Simulation summary

| Compound | Space group | Functional | Remark | Result |
|---|---|---|---|---|
| cavoite (CaV₃O₇) | - | HSE | without scattering by spins | lattice thermal conductivity along a at 300 K by the Boltzmann equation in HSE06 2.13 W/(m K); lattice thermal conductivity along b at 300 K by the Boltzmann equation in HSE06 6.60 W/(m K); lattice thermal conductivity along c at 300 K by the Boltzmann equation in HSE06 6.18 W/(m K); mean lattice thermal conductivity with one isotope of each element at 300 K by the Boltzmann equation in HSE06 5.03 W/(m K); lattice thermal conductivity in its best direction at 300 K by the Boltzmann equation in HSE06 6.60 W/(m K) |
| CuMg₂GaS₄ | #121 | HSE | - | lattice thermal conductivity along a at 300 K by the Boltzmann equation in HSE06 5.88 W/(m K); lattice thermal conductivity along b at 300 K by the Boltzmann equation in HSE06 5.88 W/(m K); lattice thermal conductivity along c at 300 K by the Boltzmann equation in HSE06 5.40 W/(m K); free path beyond which half of the heat is carried at 300 K by the Boltzmann equation in HSE06 101.0 nm; mean lattice thermal conductivity with one isotope of each element at 300 K by the Boltzmann equation in HSE06 5.78 W/(m K); share of the heat-carrying phonons' scattering that is by four-phonon collisions at 300 K by the Boltzmann equation in HSE06 13.8 % |